amorphous Ga-Zn mixed oxide with a molar Ga-to-Zn ratio of 1:1, O atom (bonded to 1 Ga and 3 Zn at 1.87 to 2.12 Å), pristine structure from quench run 1 | r²SCAN (remark: such values missed their lab check; a learned potential made the glass) | ¹⁷O quadrupole coupling C_Q (eQV_zz/h): 2.24 MHz | ηQ: 0.62
CH₃C(O)NC adsorbed on the Ir(111) surface | rev-vdW-DF2 | d_min(C–Ir), adsorbate C to surface Ir: 2.04 angstrom | d_min(O–Ir), adsorbate O to surface Ir: 2.08 angstrom | r_max(C–N), adsorbate-internal bonds: 1.34 angstrom | C–C bond distance in the adsorbate: 1.50 angstrom | r_max(C–H), adsorbate-internal bonds: 1.10 angstrom | d(C–O) in the adsorbate: 1.29 angstrom
non-crystalline SiO₂, reaction Si-O + H2O → Si-OH + H-O of one molecule with one Si-O bond, single typical site: bond length 1.62 Å, Si under attack with 4 O neighbors, departing O with 2 Si neighbors and a bond angle of 128° | r²SCAN+rVV10 (remark: this method missed its lab check on reaction energies; a learned potential made the glass) | energy of the product minus that of the free molecule plus the empty glass: 0.52 eV
a-TiO₂ (4.1 OH/nm²), reaction O-H* + Mo(NMe2)4 → O-Mo(NMe2)3* + HNMe2 (Mo(NMe2)4 = tetrakis(dimethylamido)molybdenum), supercell area of 1.46 nm² | HSE06-D3(BJ)//r²SCAN+rVV10 (remark: r2SCAN+rVV10 missed its lab check on barriers; a lower path may exist; an electron probably moves on adsorption; one patch of a glass that a learned potential made) | activation barrier relative to the adsorbed state: 0.95 eV
Co/Ta(110) (single adatom, 3% biaxial tensile strain) | r²SCAN+rVV10 (remark: functionals disagree on its spin) | adatom–Ta bond length (shortest) at the lowest-barrier diffusion transition state: 2.41 angstrom | hTS of the easiest hop (zero at the clean surface's outermost atom): 1.84 angstrom | Bader charge in the transition state (TS) of the easiest hop: -0.48 e | Hirshfeld spin moment (absolute value) of the diffusing adatom at the top of the lowest hopping barrier: 1.84 Bohr magnetons
HfO₂/SiO₂ gate stack on Si₀.₇₅Ge₀.₂₅(001) biaxially strained to Si, model's 2 O atoms bonded to two Si and one Hf in the amorphous SiO2 on the channel's lower face in a stack | PBEsol on HSE06 geometries (remark: atoms' shifts narrowly missed their lab check; one small model of the interface; the alloy is an ordered stand-in; includes this model's interface dipole) | mean ΔEB(O 1s) (initial state, relative to mean EB inside amorphous SiO₂ on the channel top surface): 0.84 eV | minimum O 1s core-electron binding energy (CEBE) shift in the initial-state picture, relative to the mean CEBE inside the amorphous SiO₂ atop the channel: 0.73 eV | maximum initial-state (IS) O 1s core-level binding-energy shift, with zero at the mean line inside the a-SiO₂ film on the top surface of the channel: 0.94 eV
InGaZnO₄ (amorphous, low density, 5.53 g/cm³), Ga atom (bonded to 4 O at 1.81 to 1.89 Å), pristine structure from quench run 6 | HSE06 on r²SCAN geometries (remark: such values missed their lab check; a learned potential made the glass) | NQCC C_Q for Ga-71: 13.7 MHz
single Xe atom on freestanding graphene with a pore formed by removing one C₆ ring and replacing the 6 edge atoms with O | RPBE-D3(0) on r²SCAN+rVV10 geometries (remark: r2SCAN+rVV10 missed its lab check on the few such cases measured; partly strain, at r2SCAN+rVV10's lattice constant) | saddle-point energy for passage through the sheet, referenced to the gas phase: 1.86 eV | Ea for membrane permeation (from the physisorbed state): 2.01 eV
amorphous Al2O3 with 7.2 OH per nm², reaction [C6H5N]H* + Hf(NMe2)4 → [C6H5N]Hf(NMe2)3* + HNMe2 (Hf(NMe2)4 = tetrakis(dimethylamido)hafnium) at a full inhibitor layer of aniline (bound by aniline + OH* → C6H6N* + H2O; 4.5 per nm²), less one molecule per cell,, 1.11 nm² cell, gas at 10 Pa | transition-state theory on HSE06-D3(BJ)//r²SCAN+rVV10 (remark: not checked against measurements; one patch of a glass that a learned potential made; the slab has a lower form; with estimated vibrations) | common logarithm of the net per-site reaction rate in s⁻¹ at 150 °C, competition from other reactions ignored: -21.0 | common logarithm of the net per-site reaction rate in s⁻¹ at 250 °C, competition from other reactions ignored: -18.2 | common logarithm of the net per-site reaction rate in s⁻¹ at 350 °C, competition from other reactions ignored: -16.3
interstitial H in amorphous In2O3, 180-atom sample no. 5 | HSE06 (relaxed in HSE06) (remark: a learned potential made the glass; the activation energy is too high, to judge by measurements) | percolation barrier for migration, referenced to the deepest site, charge +1: 1.37 eV
amorphous oxide with a metal composition of In:Ga:Zn = 10:1:1, In atom (bonded to 6 O; 3.67 Å from the defect) at interstitial H (charge -1; as H on metal; nearest metals In at 1.8 Å, In at 2.1 Å, In at 2.8 Å, In at 2.8 Å and In at 2.8 Å) | LAK on r²SCAN geometries (remark: such values missed their lab check, which had only other elements; a learned potential made the glass; usually not the lowest form at this charge; the sign means little, as η is near 1) | QCC C_Q for In-115: -177 MHz
gas-phase dissociative ionization e⁻ + AlCl(OEt) → Al(OEt)⁺ + Cl + 2 e⁻ | PBE0-D3(BJ)//ωB97X-D3(BJ) (remark: not checked against measurements) | thermodynamic threshold energy at 0 K: 11.64 eV
Sc-substituted m-phase Hf₀.₅Zr₀.₅O₂ (P21/c) with a Sc cation fraction of 12.5% and a compensating O-vacancy fraction of 3.12%, 0 GPa, Hf₁₄Zr₁₄Sc₄O₆₂ quasirandom supercell, single configuration | r²SCAN+rVV10 | average clamped static dielectric constant: 17.8 | ε_min^S (static, smallest principal value): 15.3 | intermediate principal value of the clamped static dielectric tensor: 18.7 | largest principal static relative permittivity ε^S: 19.5
baddeleyite-type hafnium(IV) oxide, La_Hf–Hᵢ complex, overall spin moment 1 μB when the defect charge is -1, 0 μB when it is -2, metastable arrangement when it is -1 | HSE06 (remark: one charge is never the lowest (negative U)) | mass-weighted displacement ΔQ between charge states -1 and -2: 4.99 amu^½ Å | largest atom displacement on changing charge state, -1/-2: 0.59 angstrom
Al(CH₃)₂Cl* → Al(CH₃)Cl* + CH₃* on Al-terminated RuAl(100) | rev-vdW-DF2 (remark: this method missed its lab check) | activation energy from the adsorbed reactant: 0.88 eV | TS energy vs. gas-phase reactant: -0.90 eV
an extra Ge atom in amorphous Al2O3, charge +2, mean over cells | PBEsol on r²SCAN geometries (remark: not checked against measurements; a learned potential made the glass; a lower path may be missing; a saddle is unconfirmed) | effective migration barrier over 10 Å, measured from the lowest site: 3.54 eV
gas-phase ion-pair dissociation e⁻ + YBr₂ → YBr⁺ + Br⁻ + e⁻ | PBE0-D3(BJ)//ωB97X-D3(BJ) (remark: not checked against measurements) | thermodynamic threshold energy at 0 K: 7.56 eV
the gas-phase dissociative ionization e⁻ + Ta(NtBu)F2 → Ta(NtBu)F + F⁺ + 2 e⁻ | r²SCAN-D4//ωB97X-D3(BJ) (remark: not checked against measurements) | thermodynamic threshold energy at 0 K: 24.28 eV
amorphous SiBCN with 8 at.% H (Si₂₈B₂₄N₅₄C₈H₁₀ model), reaction Si-N + HF → Si-F + H-N of one molecule with one Si-N bond, at one 1.83 Å bond picked for a low product, with the attacked Si bonded to 3 N and 1 C, and the leaving N to 1 B and 2 Si at angles of 97° and 127° to the bond | r²SCAN+rVV10 (remark: this method missed its lab check on reaction energies; the glass is a bond-switching model; this glass's gap and easiest reactions may be those of defects) | ΔG_rxn (25 °C, each gas at 1 bar): -2.48 eV | ΔG_rxn (400 °C, each gas at 1 bar): -1.88 eV | ΔG_rxn (900 °C, each gas at 1 bar): -1.11 eV
reaction of InF₃ with N₂H₄ to form In(NH₂NH)F₂ and HF in the gas phase | collision-limit rate theory on ωB97M-V//ωB97X-D3(BJ) (remark: this method missed its lab check on rates; no saddle was found, and the real rate may be far lower; the pair may be trapped as a complex) | log10 P_rxn per collision (upper limit, 100 °C, high-P limit): -4.1 | log10 P_rxn per collision (upper limit, 200 °C, high-P limit): -3.2 | log10 P_rxn per collision (upper limit, 300 °C, high-P limit): -2.7 | log10 P_rxn per collision (upper limit, 400 °C, high-P limit): -2.2
gas-phase ion-pair dissociation e⁻ + AsH(OH) → As(OH)⁺ + H⁻ + e⁻ | r²SCAN-D4//ωB97X-D3(BJ) (remark: not checked against measurements) | thermodynamic threshold energy at 0 K: 10.66 eV
the aqueous cleavage of the Ge-Ge bond of Ge(GeH3)(OH)2-GeH3 (a cluster model of germanium) by OH⁻, 3 further explicit waters, etchant at 1 mol/L, associative path | LC-ωPBE-D3(BJ)/SMD//B3LYP-D4 (remark: this method missed its lab check; the change with temperature is unreliable; ωB97M-V's barriers for Ge and SiGe are far above those from measured etch rates) | lg(k/s⁻¹) per bond from Eyring theory at 80 °C and c(etchant) = 1 mol/L: -1.7
O vacancy near the interface of nitrided SiO2 on Si(001), 0.2 Å into the amorphous SiO2 from interface 1, total charge 0, reaction: Si-Si + H2 → Si-H + H-Si | HSE06 (remark: one path at one site in one model; an end point may not be fully relaxed; more than one step, with one saddle converged; the path dips below its start; not checked against measurements) | forward activation energy: 1.52 eV
bare TiN(100) slab, reaction [C4H10N]* + Ru(tmm)(CO)3 → [C4H10N]Ru(tmm)(CO)2* + CO (Ru(tmm)(CO)3 = tricarbonyl(trimethylenemethane)ruthenium) at a full inhibitor layer of butylamine (bound by BuNH2 → C4H10N* + ½ H2; 5.6 per nm²), less one molecule per cell,, supercell area of 1.78 nm² | r²SCAN+rVV10 (remark: not checked against measurements; a higher saddle may lie on the way; a spectator ligand has slipped on or left its metal; an unconfirmed saddle) | saddle-point energy relative to the isolated reactants: 1.61 eV
bare Ru(0001), C atom (bonded to 3 H and Si; one of 2 alike) of intact adsorbed SiMe2(NMe2)2, coverage 0.99 per nm² | r²SCAN on r²SCAN+rVV10 geometries (remark: the hole is probably overscreened in this small cell) | Bader charge on C in the core-hole state, including the charge of the hole: -1.46 e | number of electrons gained by the adsorbate on core-hole formation from Bader analysis, which overestimates the charge transfer: 0.48
the gas-phase dissociation CaMe → Ca + CH3 | r²SCAN-D4//ωB97X-D3(BJ) (remark: not checked against measurements) | energy required to break the bond at T = 0 K: 1.69 eV
bare Cu(111), reaction Hf(NEtMe)4 → Hf(NEtMe)3* + NEtMe* (Hf(NEtMe)4 = tetrakis(ethylmethylamido)hafnium) at a full inhibitor layer of ethanol (bound by EtOH → C2H5O* + ½ H2; 4.7 per nm²), 1.48 nm² cell | optB88-vdW//r²SCAN+rVV10 (remark: not checked against measurements; a product has no bond to the surface, and might desorb; includes a rearrangement of the surface; the inhibitors move aside, over an unknown barrier) | adsorbed-product state energy with respect to the isolated reactants: -1.13 eV
amorphous In-Ga mixed oxide with a molar In-to-Ga ratio of 1:5, O atom (bonded to 3 Ga; 3.94 Å from the defect) at an O vacancy holding two H (charge 0; as two H on metals; the missing O was bonded to 1 In and 3 Ga; nearest metals Ga at 2.1 Å, Ga at 2.1 Å, In at 2.3 Å, Ga at 2.8 Å and In at 3.5 Å) | LAK on r²SCAN geometries (remark: such values missed their lab check; a learned potential made the glass) | ¹⁷O quadrupole coupling C_Q (eQV_zz/h): 5.22 MHz
gas-phase reaction Ru(acac)3 + H2O → Ru(OH)(acac)2 + Hacac, acac: acetylacetonato | ωB97M-V//PBE0-D3(BJ) (remark: not checked against measurements) | molar enthalpy of reaction, Δ_rH_m, at 298 K: 144.4 kJ mol⁻¹ | Gibbs free energy of reaction at 298 K and 1 bar: 126 kJ mol⁻¹ | Gibbs free energy of reaction at 500 K and 1 bar: 111 kJ mol⁻¹ | Gibbs free energy of reaction at 700 K and 1 bar: 97 kJ mol⁻¹
an isolated pair of neutral N and Ag atoms, lowest electronic state found, relative to the separate atoms | scalar-relativistic Hartree-Fock (remark: not checked against measurements) | V(r = 1.6 Å): 3.813 eV | V(r = 1.8 Å): 1.596 eV | V(r = 2 Å): 0.712 eV
β-Si₃N₄ (0001) with surface densities of 6.0 nm⁻² for NH₂ and 6.0 nm⁻² for NH, C atom (in C4H12NSi; bonded to 3 H and C; one of 2 alike) of the adsorbed product of the step N-H* + SiH2(NEt2)2 → N-SiH2(NEt2)* + HNEt2, 0.67 nm⁻² coverage | PBEsol ΔSCF on r²SCAN+rVV10 geometries (remark: not checked against measurements; the product may have lower forms) | core-level C 1s binding-energy shift (relative to C bonded to 3 H and C in gaseous SiH2(NEt2)2): -0.92 eV
Ca-doped orthorhombic Pbcn HfO₂ with 3.12% of cation sites doped and charge-compensating O vacancies on 1.56% of O sites, film constrained in plane to the (001) net of the polar phase, biaxially strained by -2%, own lowest-energy orientation, alloy modeled by one Hf₃₁CaO₆₃ SQS | GGA-PBEsol (remark: not checked against measurements) | ΔE relative to the polar Pca2_1 film: 49.3 meV per formula unit